DFT results

Pt(111) with one Pt atom 4.6 Å below the surface replaced by Sn by r²SCAN+rVV10 on rescaled rev-vdW-DF2 geometries (remark: the same calculation in rev-vdW-DF2 missed its lab check on pure metals) => substitution energy (Sn taken from solid α-Sn, Pt returned to solid Pt) -1.50 eV
I in place of one Rh atom 1.8 Å below the Rh(100) surface by rev-vdW-DF2 (remark: this method missed its lab check on pure metals; metastable, as the impurity lies over 1 eV lower away from the site) => substitution energy (I taken from gaseous HI minus ½ H2, Rh returned to solid Rh) 1.90 eV, segregation energy (from the like site 3.7 Å deep, negative if this site is favored) -0.29 eV
H in place of one Ni atom 4.0 Å below the Ni/Si-terminated NiSi(111) surface, axes b < a < c, H sits at the side of the vacancy, whose formation is included by BEEF-vdW on rescaled rev-vdW-DF2 geometries (remark: the same calculation in rev-vdW-DF2 missed its lab check on pure metals) => substitution energy (H taken from gaseous ½ H2, Ni returned to ferromagnetic solid Ni) 2.61 eV
substitutional Ru at the Zr site 4.3 Å below the Si-terminated ZrSi2(021) surface, axes c < a < b by r²SCAN+rVV10 on rescaled rev-vdW-DF2 geometries (remark: the same calculation in rev-vdW-DF2 missed its lab check on pure metals) => substitution energy (Ru taken from solid Ru, Zr returned to solid Zr) 2.94 eV, segregation energy (from the like site 4.6 Å deep, negative if this site is favored) 0.08 eV